## hydroxylated (0001) surface of α-Al2O3 with a bridging OH density of 15.3 nm⁻², reaction O-H* + SbCl3 → O-SbCl2* + HCl (first ligand exchange), surface supercell of 1.37 nm²
transition-state theory on HSE06-D3(BJ)//r2SCAN+rVV10 results
remark: r2SCAN+rVV10 missed its lab check on barriers; a higher saddle may lie on the way
base-10 logarithm of the per-site rate (s⁻¹, per free site) of barrier crossing from the gas at 1 Torr and 300 °C: 4.0
base-10 logarithm of the per-site rate (s⁻¹, per free site) of barrier crossing from the gas at 1 Torr and 400 °C: 3.6
common logarithm of the rate constant in s⁻¹ for the adsorbed reactant to cross the barrier at 100 °C: 2.5
common logarithm of the rate constant in s⁻¹ for the adsorbed reactant to cross the barrier at 200 °C: 4.7
common logarithm of the rate constant in s⁻¹ for the adsorbed reactant to cross the barrier at 300 °C: 6.1
common logarithm of the rate constant in s⁻¹ for the adsorbed reactant to cross the barrier at 400 °C: 7.1

## (110) surface of silicon with every outermost atom terminated by a single fluorine atom, etch step F2(g) → F (on the site's own Si and its neighbour Si) + F (on the site's own Si), with the surface's Si-Si parted (the first reaction of F2 near the Si-Si back bond of (*Si)(*SiF)SiF2; once the site has reacted with 1 F2), in-plane cell area of 1.25 nm²
transition-state theory on RPBE//r2SCAN+rVV10 results
remark: r2SCAN+rVV10 missed its lab check on barriers; another bond may react more easily
log10 reaction rate (s⁻¹ per free site, from gas, 1 Torr, 25 °C): -0.2
log10 reaction rate (s⁻¹ per free site, from gas, 1 Torr, 250 °C): 1.4
log10 reaction rate (s⁻¹ per free site, from gas, 1 Torr, 600 °C): 2.4

## (10-10)-oriented β-Si3N4 covered by NH2 and NH species at respective areal densities of 4.5 and 4.5 per nm², etch step (*N)3Si(OH) + H2O(g) → (*N)2Si(OH)2 + *NH (H2O breaking the Si-N back bond, with a neighbouring group of the surface as the proton's relay), in-plane cell area of 1.32 nm²
transition-state theory on HSE06-D3(BJ)//r2SCAN+rVV10 with a CCSD(T) cluster correction results
remark: r2SCAN+rVV10 missed its lab check on barriers
log10 reaction rate (s⁻¹ per free site, from gas, 1 Torr, 25 °C): -39.2
log10 reaction rate (s⁻¹ per free site, from gas, 1 Torr, 250 °C): -21.7
log10 reaction rate (s⁻¹ per free site, from gas, 1 Torr, 600 °C): -12.3
log10 of the rate constant in s⁻¹ for passage from the adsorbed state through the TS at 25 °C: -37.8
log10 of the rate constant in s⁻¹ for passage from the adsorbed state through the TS at 250 °C: -16.5
log10 of the rate constant in s⁻¹ for passage from the adsorbed state through the TS at 600 °C: -5.3

## hydroxylated (-111) surface of monoclinic HfO2, bearing 2.3 terminal and 2.3 bridging OH groups per square nanometre, reaction W(CO)6 → W(CO)5* + CO (neutral ligand's displacement), surface supercell of 1.31 nm²
transition-state theory on RPBE//r2SCAN+rVV10 results
remark: not checked against measurements; the barrier may be largely the molecule's release from another site
base-10 logarithm of the per-site rate (s⁻¹, per free site) of barrier crossing from the gas at 1 Torr and 100 °C: -29.8
base-10 logarithm of the per-site rate (s⁻¹, per free site) of barrier crossing from the gas at 1 Torr and 200 °C: -23.5
base-10 logarithm of the per-site rate (s⁻¹, per free site) of barrier crossing from the gas at 1 Torr and 300 °C: -19.4
base-10 logarithm of the per-site rate (s⁻¹, per free site) of barrier crossing from the gas at 1 Torr and 400 °C: -16.4

## α-cristobalite SiO2(101) with 4.9 single silanols per nm², reaction O-WCl4* + BH3 → O-WHCl3* + BH2Cl (ligand swap with a co-reactant; following O-H* + WCl5 → O-WCl4* + HCl; the grafted W is bonded to one O and one OH of the surface), 1.63 nm² cell
transition-state theory on rev-vdW-DF2//r2SCAN+rVV10 results
remark: not checked against measurements; a lower path may exist; the products lie above the transition state
base-10 logarithm of the per-site rate (s⁻¹, per free site) of barrier crossing from the gas at 1 Torr and 300 °C: 5.1
base-10 logarithm of the per-site rate (s⁻¹, per free site) of barrier crossing from the gas at 1 Torr and 400 °C: 5.0
common logarithm of the rate constant in s⁻¹ for the adsorbed reactant to cross the barrier at 100 °C: 4.0
common logarithm of the rate constant in s⁻¹ for the adsorbed reactant to cross the barrier at 200 °C: 6.2
common logarithm of the rate constant in s⁻¹ for the adsorbed reactant to cross the barrier at 300 °C: 7.6
common logarithm of the rate constant in s⁻¹ for the adsorbed reactant to cross the barrier at 400 °C: 8.6

## amorphous InGaZnO4 with 6.9 OH per nm², reaction O-H* + SiH2Cl2 → O-SiH2Cl* + HCl (first ligand exchange), 1.16 nm² cell
transition-state theory on RPBE//r2SCAN+rVV10 results
remark: r2SCAN+rVV10 missed its lab check on barriers; a higher saddle may lie on the way; one patch of a glass that a learned potential made
log10 reaction rate (s⁻¹ per free site, from the gas, 1 Torr, 100 °C): -4.5
log10 reaction rate (s⁻¹ per free site, from the gas, 1 Torr, 200 °C): -3.3
log10 reaction rate (s⁻¹ per free site, from the gas, 1 Torr, 300 °C): -2.6
log10 reaction rate (s⁻¹ per free site, from the gas, 1 Torr, 400 °C): -2.0

## H-covered AlN(000-1), reaction GaCl(g) + H* → GaHCl* (insertion in a surface bond) at a surface N atom, θ(H) = 3/4 of atop sites, 1.00 nm² surface cell
transition-state theory on HSE06-D3(BJ)//r2SCAN+rVV10 results
remark: not checked against measurements
log10 reaction rate (s⁻¹ per free site, from the gas, 1 Torr, 1100 °C): 1.9
log10 reaction rate (s⁻¹ per free site, from the gas, 1 Torr, 1350 °C): 2.1
log10 reaction rate (s⁻¹ per free site, from the gas, 1 Torr, 1600 °C): 2.3
lg(k/s⁻¹) for passage over the barrier from the adsorbed state at 1100 °C: 6.5
lg(k/s⁻¹) for passage over the barrier from the adsorbed state at 1350 °C: 7.5
lg(k/s⁻¹) for passage over the barrier from the adsorbed state at 1600 °C: 8.2

## Si0.5Ge0.5(100)-(2×1), with one Cl on each dimer atom, etch step (*Ge)2GeCl2 + HCl(g) → (*Ge)GeCl3 + *GeH (HCl breaking the Ge-Ge back bond; once the site has reacted with 1 HCl), at the Ge that starts bonded to Cl at 2.17, Cl at 2.18, Ge at 2.45 and Ge at 2.46 Å, whose 2.46 Å bond breaks, 1.22 nm² cell
transition-state theory on HSE06-D3(BJ)//r2SCAN+rVV10 with a ωB97M-V cluster correction results
remark: r2SCAN+rVV10 missed its lab check on barriers; includes the strain of a crowded layer; one random arrangement of the alloy
log10 reaction rate (s⁻¹ per free site, from gas, 1 Torr, 25 °C): -28.6
log10 reaction rate (s⁻¹ per free site, from gas, 1 Torr, 250 °C): -15.2
log10 reaction rate (s⁻¹ per free site, from gas, 1 Torr, 600 °C): -7.9
log10 of the rate constant in s⁻¹ for passage from the adsorbed state through the TS at 25 °C: -22.7
log10 of the rate constant in s⁻¹ for passage from the adsorbed state through the TS at 250 °C: -8.2

## clean GaAs(110), reaction As(CH3)3(g) → As(CH3)2* + CH3* (dissociative adsorption; As(CH3)2 goes to the As atom and CH3 to the Ga atom) at two bonded surface atoms (bare Ga and bare As), 1.35 nm² cell
transition-state theory on r2SCAN+rVV10 results
remark: this method missed its lab check on barriers; a higher saddle may lie on the way; a lower path may exist
base-10 logarithm of the per-site rate (s⁻¹, per free site) of barrier crossing from the gas at 1 Torr and 400 °C: -9.5
base-10 logarithm of the per-site rate (s⁻¹, per free site) of barrier crossing from the gas at 1 Torr and 550 °C: -7.5
base-10 logarithm of the per-site rate (s⁻¹, per free site) of barrier crossing from the gas at 1 Torr and 700 °C: -6.1
common logarithm of the rate constant in s⁻¹ for the adsorbed reactant to cross the barrier at 400 °C: -5.5
common logarithm of the rate constant in s⁻¹ for the adsorbed reactant to cross the barrier at 550 °C: -2.1
common logarithm of the rate constant in s⁻¹ for the adsorbed reactant to cross the barrier at 700 °C: 0.3

## non-crystalline ZrF4, ligand transfer F* + SiCl2(CH3)2 → Cl* + SiFCl(CH3)2, which hands Cl to a top Zr atom (originally bonded to 6 F), cell area 1.39 nm²
transition-state theory on RPBE//r2SCAN+rVV10 results
remark: r2SCAN+rVV10 missed its lab check on barriers; one site of one small amorphous model
log10 of the rate per empty site in s⁻¹ for gas-phase reactant at 1 Torr crossing the barrier at 150 °C: -13.3
log10 of the rate per empty site in s⁻¹ for gas-phase reactant at 1 Torr crossing the barrier at 250 °C: -10.7
log10 of the rate per empty site in s⁻¹ for gas-phase reactant at 1 Torr crossing the barrier at 350 °C: -8.9

## bare InN(10-10) surface, reaction N2H4(g) → NH2* + NH2* (dissociative adsorption; NH2 goes to the N atom and NH2 to the In atom) at two top atoms that face each other across a trough (bare In and bare N), surface supercell of 1.61 nm²
transition-state theory on RPBE//r2SCAN+rVV10 results
remark: r2SCAN+rVV10 missed its lab check on barriers; a barrierless path may exist
base-10 logarithm of the per-site rate (s⁻¹, per free site) of barrier crossing from the gas at 1 Torr and 550 °C: -2.5
base-10 logarithm of the per-site rate (s⁻¹, per free site) of barrier crossing from the gas at 1 Torr and 700 °C: -1.7
common logarithm of the rate constant in s⁻¹ for the adsorbed reactant to cross the barrier at 400 °C: 1.4
common logarithm of the rate constant in s⁻¹ for the adsorbed reactant to cross the barrier at 550 °C: 3.8
common logarithm of the rate constant in s⁻¹ for the adsorbed reactant to cross the barrier at 700 °C: 5.5

## (110) surface of germanium with every outermost atom terminated by a single hydrogen atom, etch step (*Ge)(*GeH)GeF2 + HF(g) → (*GeH)GeF3 + *GeH (HF breaking the Ge-Ge back bond; once the site has reacted with 1 HF), in-plane cell area of 1.36 nm²
transition-state theory on HSE06-D3(BJ)//r2SCAN+rVV10 with a ωB97M-V cluster correction results
remark: r2SCAN+rVV10 missed its lab check on barriers; a higher saddle may lie on the way
log10 reaction rate (s⁻¹ per free site, from gas, 1 Torr, 25 °C): -21.4
log10 reaction rate (s⁻¹ per free site, from gas, 1 Torr, 250 °C): -11.0
log10 reaction rate (s⁻¹ per free site, from gas, 1 Torr, 600 °C): -5.4
log10 of the rate constant in s⁻¹ for passage from the adsorbed state through the TS at 25 °C: -17.1
log10 of the rate constant in s⁻¹ for passage from the adsorbed state through the TS at 250 °C: -4.7
log10 of the rate constant in s⁻¹ for passage from the adsorbed state through the TS at 600 °C: 2.0